Calculated properties

r²SCAN run on LaCuIn3 [Fmm2] finished: bulk elastic modulus = 69 GPa
r2SCAN+rVV10 run on SrAu₈Ag₃ intermetallic [Cm, monoclinic], Li substituting for Ag (next to 4 Ag and 12 Au), doped with 16.7% lithium finished: DOS within ~0.4 eV of EF = 0.263 states/eV per atom
WC run on Ta₂AuAl intermetallic, thin (110)-oriented layer, ca. 8 Å thick finished: work function = 4.60 eV
BLYP run on Rh₄PtAl₅ intermetallic [P4/mmm, tetragonal], neutral Al vacancy defect (site 2 of 3), relative to the pure elements, supercell of 40 atoms (remark: doubtful: it includes the strain energy of another functional's geometry) finished: formation enthalpy = 0.67 eV
HSE run on GaInAs2 [Pmc21], (110) surface, 3.6 Å film finished: mean nearest-neighbour distance = 2.460 Å, z_max − z_min of the slab's atomic positions = 1.983 Å, shortest interatomic distance = 2.418 Å
GGA-PBEsol run on AlB2-type chromium diboride, Ga substituting for Cr, substitution level 1/8 finished: energy of substitution = 3.57 eV
BLYP run on Sn₂HfF₈ (tin hafnium fluoride), Pb substituting for Sn in a sheet, substitution level 1/8 (remark: doubtful: it includes the strain energy of another functional's geometry) finished: energy of substitution = -0.20 eV
MACE-MPA-0 (machine-learned potential) run on Zr₅Al₃ intermetallic [Fmmm, orthorhombic] finished: bulk elastic modulus = 105 GPa
HSE run on AgAlS2 [P3m1], Zn substituting for Ag, 1 in 9 finished: computed maximum gap around the Fermi energy = 2.695 eV, computed E_LUMO − E_HOMO = 0.000 eV [experiment: undoped AgAlS2 (chalcopyrite, I-42d): band gap = 3.13 eV]
r²SCAN run on Sc4Ir7Ge6 [Im-3m], Si substituting for Ge, 1 in 12 finished: energy of substitution = -0.63 eV
r²SCAN run on WMo3C4 [Pmn21], neutral Mo-on-W antisite, 32-atom cell finished: mean outward NN displacement Δr around the defect = 0.005 Å, maximum atomic displacement in the host lattice = 0.006 Å
r2SCAN+SOC run on HfCuGe₂ (hafnium copper germanide) [P4/nmm, tetragonal], (101) slab, 6.9 Å thick film finished: work function = 4.99 eV
r2SCAN+D3(BJ) run on HfZr₂PtTe₈ (hafnium zirconium platinum telluride) [P3m1, trigonal], neutral Zr vacancy defect (site 1 of 2), relative to the pure elements, supercell of 36 atoms finished: formation enthalpy = 5.08 eV
r2SCAN+rVV10 run on Rb₂ThCl₂I₄ [C2/m, monoclinic], neutral Th vacancy defect, relative to the pure elements, supercell of 36 atoms (remark: doubtful: it includes the strain energy of another functional's geometry) finished: formation enthalpy = 10.01 eV
mBEEF run on SrCaPd₄In₂ intermetallic [P6̄m2, hexagonal], neutral In vacancy defect, relative to the pure elements, supercell of 32 atoms (remark: doubtful: it includes the strain energy of another functional's geometry) finished: formation enthalpy = 2.38 eV
SCAN run on Ag₈Sn intermetallic [I4/mmm, tetragonal] (remark: doubtful: it includes the strain energy of another functional's geometry) finished: ΔHf = 0.01 eV/atom